DFT results

## HInO2 (100) in Pmn21, #31, d_slab = 8.2 Å
DFT (PBEsol) results
surface formation energy: 1.32 J/m^2

## LaTaO4 (100) in I-4m2, #119, d_slab = 4.0 Å
r2SCAN meta-GGA results
surface formation energy: 0.52 J/m^2

## HfTi2N3 (10-10) in P-3m1, #164, d_slab = 10.6 Å
r²SCAN+SOC results
remark: doubtful: it includes the strain energy of another functional's geometry
surface formation energy: 2.67 J/m^2

## NbW2Mo2 in Fmmm, (010) surface, 4.5 Å film
MACE-MPA-0 (machine-learned potential) results
surface formation energy: 2.67 J/m^2

## TaGeC2 (10-10) in P63mc, #186, d_slab = 14.1 Å
r²SCAN+rVV10 results
remark: doubtful: it includes the strain energy of another functional's geometry
surface formation energy: 1.87 J/m^2

## WFeCo2P2 (100) in Pmn21, #31, d_slab = 3.6 Å
DFT (PBEsol) results
surface formation energy: 2.51 J/m^2

## Al2Cu (001) in C2/m, #12, d_slab = 4.5 Å
EAM (force field) results
surface formation energy: 1.11 J/m^2

## Nb3CN2 (001) in Immm, #71, d_slab = 9.4 Å
DFT (PBE) results
remark: doubtful: it includes the strain energy of another functional's geometry
surface formation energy: 1.78 J/m^2

## ordered TiGa0.5Al0.5 (110) in Pmmm, #47, d_slab = 6.9 Å
PET-OMAD-S (machine-learned potential) results
surface formation energy: 1.73 J/m^2

## rutile VO2 (100) in P42/mnm, #136, d_slab = 11.3 Å
DFT (PBEsol) results
surface formation energy: 0.70 J/m^2

## BaNiS2 in P4/nmm, (100) surface, 6.5 Å film
DFT (PBEsol) results
surface formation energy: 0.74 J/m^2

## zincblende BP (110) in F-43m, #216, d_slab = 8.0 Å
PBEsol+D3(BJ) results
surface formation energy: 2.68 J/m^2